{"formula": "wurtzite InN", "sg": "P63mc", "case": "interstitial O, charge +1, 1 unpaired electron, no free-carrier scattering, 1e20 defects/cm³, averaged over directions", "xc": "PBEsol (partly with r2SCAN force constants) + T-matrix and Boltzmann transport", "remark": "the same calculation in r2SCAN missed its lab check on dopants that give free carriers; the defect's scattering is probably a little low; leaves out scattering by the defect's spin or reorientation; from a small supercell, whose images affect the defect strongly; the host's gap nearly or wholly closes in this functional; rough, as an atom is too loosely held to be harmonic", "lattice thermal conductivity at 300 K (free paths limited by boundaries to 20 nm) [W/(m K)]": 9.00, "lattice thermal conductivity at 300 K (free paths limited by boundaries to 100 nm) [W/(m K)]": 18.5, "lattice thermal conductivity at 300 K (free paths limited by boundaries to 1000 nm) [W/(m K)]": 31.9}
{"formula": "amorphous HfO2 slab bearing 6.7 OH per square nanometer of surface", "case": "band of the antisymmetric Hf-O stretch of OH bonded to two Hf (the lower in wavenumber of 2 such; one mode per cell) at the reacting site before the step O-HfCl3* + H2O → O-HfCl2(OH)* + HCl (earlier: HfCl4 binds at O-H and loses Cl as HCl), 1.2 nm² cell", "xc": "DFT-PBEsol", "remark": "such values missed their lab check in r2SCAN+rVV10; one small patch, and a learned potential made the glass", "harmonic wavenumber [cm-1]": 514}
{"formula": "Sc-doped wurtzite ZnO with Sc on 8.33% of cation sites and charge-compensating vacancies on 4.17% of cation sites", "case": "stress-free, one quasi-random Zn42Sc4O48 cell, single domain", "xc": "DFT (LDA)", "remark": "not checked against measurements; functionals disagree widely", "piezoelectric constant e33 [C/m²]": 1.92}
{"formula": "adsorbate-free W (110) facet", "case": "C atom (bonded to O and Ru, and to 2 W of the surface) of intact adsorbed RuCpEt(CO)2, coverage 0.88 per nm²", "xc": "PBEsol ΔSCF on r2SCAN+rVV10 geometries", "remark": "not checked against measurements", "core-level C 1s binding-energy shift (relative to C bonded to O and Ru in gaseous RuCpEt(CO)2, after adding the adsorbate-free surface's work function) [eV]": -2.84}
{"formula": "amorphous oxide with a metal composition of In:Ga:Zn = 3:2:1", "case": "O atom (bonded to 1 In and 2 Ga; 3.00 Å from the defect) at interstitial H (charge -1; as a hydroxyl; nearest metals Ga at 2.4 Å, In at 2.5 Å, In at 2.8 Å, In at 3.0 Å and In at 3.6 Å)", "xc": "LAK on r2SCAN geometries", "remark": "such values missed their lab check; a learned potential made the glass; it may ionize in a larger cell; metals trap two of the electrons, and in HSE06 such forms are almost never as stable as charge +1; the sign means little, as η is near 1", "quadrupole coupling C_Q of ¹⁷O [MHz]": 3.91}
{"formula": "amorphous Ga-Zn mixed oxide with a molar Ga-to-Zn ratio of 1:5", "case": "Zn atom (bonded to 4 O; 3.85 Å from the defect) (the lower in coupling of 2 such) at an O vacancy (charge 0; the missing O was bonded to 4 Zn; nearest metals Zn at 1.3 Å, Zn at 1.7 Å, Zn at 1.8 Å, Zn at 2.9 Å and Zn at 3.5 Å)", "xc": "DFT (r2SCAN)", "remark": "such values missed their lab check; a learned potential made the glass", "quadrupole coupling C_Q of ⁶⁷Zn [MHz]": 19.2, "field-gradient asymmetry η": 0.88}
{"formula": "an O vacancy near the interface of SiO2 on Si(001) (model 3)", "case": "0.1 Å into the amorphous SiO2 from interface 1, total charge 0, reaction: Si-Si + H2O → Si-OH + H-Si", "xc": "r2SCAN + transition-state theory with a kT/h prefactor", "remark": "one path at one site in one model; not checked against measurements", "log10 of the zero-point-corrected forward rate per second (at 125 °C)": -7.4, "log10 of the zero-point-corrected forward rate per second (at 400 °C)": 1.1, "log10 of the zero-point-corrected reverse rate per second (at 125 °C)": -17.0, "log10 of the zero-point-corrected reverse rate per second (at 400 °C)": -4.6}
{"formula": "GaAs(110) surface with each top-layer Ga capped by one OH and each top-layer As by one H", "case": "band of the symmetric Mo-O stretch of O bonded to Mo (one mode per cell) at the reacting site after the step O-H* + MoO2Cl2 → O-MoO2Cl* + HCl, 1.4 nm² cell", "xc": "DFT-PBEsol", "remark": "the product may have lower forms", "harmonic wavenumber [cm-1]": 971}
{"formula": "Mg cluster of 5 atoms on β-Si3N4(10-10) carrying 4.5 NH2/nm² and 4.5 NH/nm²", "case": "lowest form found, unreacted with the surface", "xc": "rev-vdW-DF2", "remark": "the same calculation in r2SCAN+rVV10 missed its lab check; may include a change of the surface itself", "energy to detach one atom as an isolated adatom [eV]": 0.37}
{"formula": "Al(111) (clean surface)", "case": "ordered monolayer of the carboxylic acid C7H6O2 (R-COOH → RCOO* + ½ H2, R = phenyl), 4.84 molecules per nm², 2 per cell", "xc": "r2SCAN+rVV10 on rev-vdW-DF2 geometries", "remark": "not checked against measurements", "work function of the uncoated surface [eV]": 4.16}
{"formula": "amorphous InGaZnO4 slab bearing 6.9 OH per square nanometer of surface", "case": "band of the Ga-O stretch of O bonded to Ga and Si (mixed with the antisymmetric Si-Cl stretch of Cl bonded to Si; one mode per cell) at the reacting site before the step O-H* + O-Si(SiCl3)Cl2* → (O)2Si(SiCl3)Cl* + HCl (earlier: Si2Cl6 binds at O-H and loses Cl as HCl; SiCl3 = trichlorosilyl), 1.2 nm² cell", "xc": "r2SCAN+rVV10", "remark": "one small patch, and a learned potential made the glass", "mean length of the stretching bonds [Å]": 1.814, "Cartesian force constant between the bond's two atoms (along the bond) [eV/Å²]": 15.3, "share of the named motion in the band [%]": 39}
{"formula": "fluorine-passivated α-Al2O3(0001) with 15.3 fluorine atoms per nm²", "case": "ligand transfer F* + SiFCl3 → Cl* + SiF2Cl2, which hands Cl to a top Al atom (originally bonded to 3 O and 3 F), 1.37 nm² cell", "xc": "r2SCAN+rVV10", "Cl-Al distance at the transition state (a bond that the reaction forms) [Å]": 2.29, "Si-F distance at the transition state (a bond that the reaction forms) [Å]": 1.75, "Si-Cl distance at the transition state (a bond that the reaction breaks) [Å]": 2.67, "F-Al distance at the transition state (a bond that the reaction breaks, shorter of two) [Å]": 2.01, "F-Al distance at the transition state (a bond that the reaction breaks, longer of two) [Å]": 2.52, "lower bound on the transition state's imaginary frequency [cm-1]": 140}
{"formula": "As_2O≡Ga• centre near the interface of Al2O3 on cation-terminated In0.5Ga0.5As(001)", "case": "0.5 Å into the In0.5Ga0.5As from interface 2, the lower cation-terminated (001) face of In0.5Ga0.5As against Al2O3, total charge 0, reaction: among the atoms of Ga-H + H′2, a step that breaks In-H and H-H and forms Ga-H, In-O and H-H", "xc": "r2SCAN + harmonic transition-state theory", "remark": "one path at one site in one model; a more direct path may be much lower; the reactants have a lower arrangement; only H's modes are counted; no tunnelling; not checked against measurements", "kinetic isotope effect on the forward rate, hydrogen over deuterium (at 125 °C)": 1.5, "kinetic isotope effect on the forward rate, hydrogen over deuterium (at 400 °C)": 1.6}
{"formula": "amorphous oxide with a metal composition of In:Ga:Zn = 1:3:2", "case": "O atom (bonded to 2 Ga and 1 Zn; 1.67 Å from the defect) at interstitial H (charge +1; as a hydroxyl; nearest metals Ga at 2.4 Å, Ga at 2.5 Å, Ga at 2.5 Å, Zn at 2.6 Å and In at 3.1 Å)", "xc": "LAK on r2SCAN geometries", "remark": "such values missed their lab check; a learned potential made the glass", "quadrupole coupling C_Q of ¹⁷O [MHz]": 3.20}
{"formula": "bixbyite dysprosium oxide", "case": "substitutional Nb on the Dy site, on the 8a site with 6 O neighbours at a mean 2.28 Å", "xc": "DFT (r2SCAN)", "remark": "the spin is unsure", "unpaired electrons outside 4f shells (charge +2)": 0.0, "unpaired electrons outside 4f shells (charge +1)": 1, "unpaired electrons outside 4f shells (charge 0)": 2, "unpaired electrons outside 4f shells (charge -1)": 3}
{"formula": "HCO adsorbed on Mo(321) precovered with 3.0 (CH3)3CN per nm²", "case": "1.67 nm² cell", "xc": "optB88-vdW//rev-vdW-DF2", "remark": "the same calculation in rev-vdW-DF2 missed its lab check on clean surfaces; the layer has a lower arrangement that the search missed; the search may have missed a lower arrangement of the layer; the clean surface's cell may differ in width", "change in adsorption energy from the clean surface (positive if weaker) [eV]": 0.19}
{"formula": "Ti at the coincidence interface of Rh(111) with Ti(0001)", "case": "substituting on the most compressed Rh site, one solute atom per 1.00 nm², matched at 16:13 surface cells, rotated by 13.9°, Ti strained by 1.6% and 1.6%", "xc": "DFT (r2SCAN)", "remark": "not checked against measurements; an idealized interface, with no sites tried inside the Ti", "segregation energy from a substitutional site in bulk Rh (negative if bound) [eV]": 0.30}
{"formula": "hexagonal zirconium diboride", "sg": "P6/mmm", "case": "substitutional Fe on the Zr site, rich limits set by the pure elements or spontaneous vacancies, ignoring other compounds", "xc": "DFT (r2SCAN)", "remark": "not checked against measurements; may not be converged with the cell's size", "solution energy (Zr-rich, Fe from bulk Fe) [eV]": 3.98, "solution energy (B-rich, Fe from bulk Fe) [eV]": 0.78}
{"formula": "amorphous In-Zn mixed oxide with a molar In-to-Zn ratio of 5:1", "case": "Zn atom (bonded to 4 O at 1.94 to 2.07 Å), defect-free, quenched sample 3", "xc": "DFT (r2SCAN)", "remark": "such values missed their lab check; a learned potential made the glass", "quadrupole coupling C_Q of ⁶⁷Zn [MHz]": -14.0, "field-gradient asymmetry η": 0.62}
{"formula": "alpha-quartz silica", "sg": "P3_221", "case": "complex formed by Cu at an interstitial site and substitutional Zr on the Si site, charge 0, spin 1/2, about C1 symmetry, nucleus: Cu with 3 O at 2.13 to 2.44 Å and 1 Zr at 2.61 Å, part of the defect and with the most spin", "xc": "r2SCAN on HSE06 geometries", "remark": "transition-metal guests' couplings missed their lab check; this charge is never the stable one; much of the isotropic part may be the PAW potential's error; the orbital term is left out, and may be large", "isotropic ⁶³Cu hyperfine coupling a [MHz]": 4364}
{"formula": "B diffusion along the Rh(111)/Si-terminated 3C-SiC(111) coincidence interface", "case": "matched at 4:3 surface cells, rotated by 30°, SiC strained by 0.7% and 0.7%", "xc": "DFT (r2SCAN)", "remark": "this method missed its lab check; an idealized interface", "activation energy including any defect formation (along [-101]) [eV]": 1.59, "activation energy including any defect formation (along [1-21]) [eV]": 1.59, "activation energy in the easiest direction minus the bulk's [eV]": -0.57, "activation energy in the easiest direction minus the bulk's, plus the segregation energy [eV]": -0.88}
{"formula": "gas-phase dissociative electron attachment e⁻ + Hf(NiPr2)(OMe)3 → Hf(OMe)3 + NiPr2⁻", "xc": "PBE0-D3(BJ)//ωB97X-D3(BJ)", "remark": "not checked against measurements", "thermochemical threshold energy at 0 K [eV]": 3.18}
{"formula": "gallium nitride", "case": "complex formed by substitutional P on the N site and substitutional As on the N site, charge +1, spin 1/2, about C1 symmetry, nucleus: N with 4 Ga at 1.92 to 1.97 Å, 3.32 Å from the atom with the most spin", "xc": "r2SCAN on HSE06 geometries", "remark": "in a test radical the isotropic part was over 25% off the all-electron value", "isotropic ¹⁴N hyperfine coupling a [MHz]": 12.2, "axial ¹⁴N hyperfine coupling b (A∥ = a + 2b) [MHz]": 3.49}
{"formula": "vacuum-separated ZrO2 (101) slab containing 6 cation planes and constructed from the tetragonal structure (space group P42/nmc)", "case": "indexed on a 3.6 × 3.6 × 5.2 Å cell, bare, doped with 1 Nb for Zr and 1 N for O per 45 Å² cell, dopants in the outermost cation layer", "xc": "r2SCAN+rVV10", "remark": "not checked against measurements", "mean change on doping in the bond vectors of cation layer 1 (counted from the face near the dopants) [Å]": 0.22, "mean change on doping in the bond vectors of cation layer 2 (counted from the face near the dopants) [Å]": 0.13, "mean change on doping in the bond vectors of cation layer 3 (counted from the face near the dopants) [Å]": 0.03, "mean change on doping in the bond vectors of cation layer 4 (counted from the face near the dopants) [Å]": 0.01, "mean change on doping in the bond vectors of cation layer 5 (counted from the face near the dopants) [Å]": 0.01, "mean change on doping in the bond vectors of cation layer 6 (counted from the face near the dopants) [Å]": 0.02}
{"formula": "cubic Ga3AlP4", "sg": "P-43m", "case": "substitutional La on the Ga site, an ordered alloy", "xc": "DFT (r2SCAN)", "unpaired electrons (charge +1)": 1, "unpaired electrons (charge 0)": 0.0, "local moment on the La atom (charge +1, in its PAW sphere) [μB]": 0.07}
{"formula": "orthorhombic dimolybdenum carbide", "sg": "Pbcn", "case": "B(i) migration, in the slowest direction, along [010]", "xc": "RPBE + harmonic transition-state theory on rescaled r2SCAN geometries and vibrations", "remark": "not checked against measurements; one saddle of the network is mostly a move of host atoms, with an assumed prefactor; most of the impurity would be trapped at vacancies, so a measured diffusivity would be lower", "log10 of the diffusivity in m²/s (100 °C)": -42.4, "log10 of the diffusivity in m²/s (400 °C)": -26.1, "log10 of the diffusivity in m²/s (800 °C)": -18.6, "activation energy of diffusion (Arrhenius slope at 400 °C) [eV]": 2.70, "log10 of the diffusion prefactor D0 in m²/s (400 °C)": -5.8}
{"formula": "hexagonal Ti2AlC", "sg": "P6_3/mmc", "case": "W diffusion via vacancies, starting from W on Al's site and a vacancy of Al, whose lowest pair has W moved to Ti's site", "xc": "RPBE on r2SCAN geometries", "remark": "not checked against measurements; the host rearranges differently round the pair and the lone vacancy", "solute-vacancy binding energy (positive if they attract) [eV]": 0.58}
{"formula": "single hydrogen atom on a suspended single-layer 1H-WSe2 membrane with one selenium atom missing from its upper side", "xc": "RPBE-D3(0) on r2SCAN+rVV10 geometries", "remark": "r2SCAN+rVV10 missed the one such barrier measured; the highest hop lies on one face, not in the crossing; partly strain, at r2SCAN+rVV10's lattice constant", "barrier to pass through the sheet from where it lands (from above) [eV]": 2.33, "barrier to pass through the sheet from where it lands (from below) [eV]": 0.18, "energy relative to the free atom (at the transition state for passing through) [eV]": -0.13, "energy relative to ½ H2 (at the transition state for passing through) [eV]": 2.15}
{"formula": "transition state for the gas-phase ligand-exchange reaction GeH3Cl + SiH4 → GeH4 + SiH3Cl", "case": "singlet path", "xc": "ωB97X-D3(BJ)", "Si-Cl distance (forming bond) [Å]": 2.51, "Si-Cl Mayer bond order (forming bond)": 0.49}
{"formula": "free-standing (101)-oriented anatase TiO2 film (I41/amd, 6 cation layers thick)", "case": "2×1 cell, bare, doped with 1 Hf for Ti per 39 Å² cell, dopants in the second cation layer", "xc": "PBEsol on r2SCAN+rVV10 geometries", "remark": "not checked against measurements", "solution energy (taking up monoclinic HfO2 and giving off rutile TiO2) [eV per Hf]": 0.481, "change on doping in the vacuum-level step (face near the dopants minus far face) [eV]": 0.10}
{"formula": "low-k organosilicate glass (SiCOH) with a 1:3 CH3:Si ratio (Si30C10O55H30 supercell)", "case": "reaction Si-O + HBr → Si-Br + H-O of one molecule with one Si-O bond, at one 1.62 Å bond picked as typical, with the attacked Si bonded to 4 O, and the leaving O to 2 Si at an angle of 137° to the bond, in the product", "xc": "r2SCAN+rVV10", "remark": "the glass is a bond-switching model; the attacked bond doesn't fully break", "distance from the attacked Si to the leaving O [Å]": 1.93, "distance from the attacked Si to the molecule's Br [Å]": 2.32, "distance from the molecule's Br to the transferred H [Å]": 3.69, "distance from the leaving O to the transferred H [Å]": 1.00}
{"formula": "gas-phase dipolar dissociation e⁻ + SbCl3·THF → SbCl2·THF⁺ + Cl⁻ + e⁻", "case": "thf: tetrahydrofuran", "xc": "B2GP-PLYP-D3(BJ)//ωB97X-D3(BJ)", "remark": "not checked against measurements", "thermochemical threshold energy at 0 K [eV]": 6.22}